Computed values

Formula, Space group, Case, Functional, Remark, Result
GaN, -, "complex formed by B replacing Ga and a Ga monovacancy, charge -1, C1 symmetry, local vibrational mode: the highest of 6 found about its light atoms", HSE06 at r2SCAN's lattice, -, ν_harm 827 1/cm
clean Si0.5Ge0.5(001)-2×1, -, "band of the antisymmetric B-H stretch of BH2 bonded to Si (one mode per cell) at the reacting site after the step BH3(g) → BH2* + H* (at the two atoms of one dimer (bare Si and bare Si)), A_cell = 2.5 nm²", rev-vdW-DF2, the product may have lower forms, ν̃_harm 2585 1/cm
bare AlN(10-10), -, "band of the antisymmetric N-C stretch of CH3 bonded to N (mixed with the rock of CH3 bonded to N; the 3rd highest in wavenumber of 3 such; 2 modes per cell) at the reacting site after the step Hf(NMe2)4 → Hf(NMe2)3* + NMe2*, 0.9 nm² cell", HSE06-D3(BJ), the product may have lower forms, intensity-weighted mean harmonic frequency 1070 1/cm
α-cristobalite SiO2(101) with 4.9 single silanols per nm², -, "band of the torsion of OH bonded to Si (one mode per cell) at the reacting site before the step O-Mo(NMe2)3* → O-MoH(NMe2)2* + MeN=CH2 (earlier: Mo(NMe2)4 binds at O-H and loses NMe2 as HNMe2), 1.6 nm² cell", r2SCAN+rVV10, such values missed their lab check in r2SCAN+rVV10, ν̃_harm 864 1/cm; harmonic wavenumber after deuteration (H → D) 629 1/cm
β-Si3N4(0001) with NH2 and NH coverages of 6.0 and 6.0 nm⁻², -, "band of the N-H stretch of hydrogen-bonded NH2 bonded to Hf and Si (one mode per cell) at the reacting site before the step N-HfCl3* + N2H4 → N-HfCl2(NHNH2)* + HCl (earlier: HfCl4 binds at N-H and loses Cl as HCl), A_cell = 1.5 nm²", PBEsol, such values missed their lab check in r2SCAN+rVV10, ν̃_harm 3163 1/cm
"hydroxylated monoclinic HfO2(-111), with 2.3 terminal OH and 2.3 bridging OH per nm²", -, "band of the torsion of OH bonded to Hf (one mode per cell) at the reacting site before the step O-H* + O-MoO2Cl* → (O)2MoO2* + HCl (earlier: MoO2Cl2 binds at O-H and loses Cl as HCl), 1.3 nm² cell", PBEsol, "such values missed their lab check in r2SCAN+rVV10; other bonds also changed, which the equation doesn't show", ν̃_harm 528 1/cm
bare buckled-dimer Si(100)-p(2×2) surface, -, "band of the antisymmetric N-C stretch of CH3 bonded to N (mixed with the bend of CH bonded to two C and Hf; rock of CH3 bonded to N; the 3rd highest in wavenumber of 3 such; one mode per cell) at the reacting site after the step HfCp(NMe2)3 → Hf(C5H5)(NMe2)2* + NMe2*, A_cell = 1.2 nm²", r2SCAN+rVV10, the product may have lower forms, ν̃_harm 1031 1/cm
4H-SiC, "P6_3mc, No. 186", "complex formed by a Si-on-C antisite defect and Ti replacing Si, 4H polytype, charge +3, Cs symmetry, local vibrational mode: the highest of 6, in a phonon gap", HSE06 at r2SCAN's lattice, "its lab check passed, but had no case like this; the ground state's spin is unsure", ν_harm 725 1/cm
clean (111) surface of iridium, -, "band of the twist of CH2 bonded to C and Ir (mixed with the bend of CH bonded to two C, Ir and Pt; one mode per cell) at the reacting site after the step Pt(MeCp)Me3 → C9H15Pt* + H* (Pt(MeCp)Me3 dissociates at a C-H bond of the ring's methyl), A_cell = 1.0 nm²", rev-vdW-DF2, such values missed their lab check in r2SCAN+rVV10; the product may have lower forms, ν̃_harm 992 1/cm
HfZrO4, Pc, "N on O's site next to Y on Zr's site, polar orthorhombic phase, Hf and Zr in alternate (001) planes, charge 0, at a 3-fold site of O, C1 symmetry, local vibrational mode: the only one", HSE06 at r2SCAN's lattice, "its lab check passed, but had no case like this; may lie within the host's longitudinal optical band", ν_harm 868 1/cm
clean (0001) surface of ruthenium, -, "band of the umbrella of CH3 bonded to three Ru (2 modes per cell) at the reacting site before the step AlMe2* → AlMe* + Me* (earlier: AlMe3 monomer dissociates at its bond to Me), A_cell = 1.0 nm²", PBEsol, "such values missed their lab check in r2SCAN+rVV10; one Me had left the Al atom beforehand, which the equation doesn't show; other bonds also changed, which the equation doesn't show", intensity-weighted mean harmonic frequency 1142 1/cm
m-ZrO2, -, "Si replacing Zr, charge -1, C1 symmetry, local vibrational mode: the 2nd highest of 2, mainly a stretch of O-Si", PBEsol at r2SCAN's lattice, "its lab check passed, but had no case like this; may lie within the host's longitudinal optical band", ν_harm 796 1/cm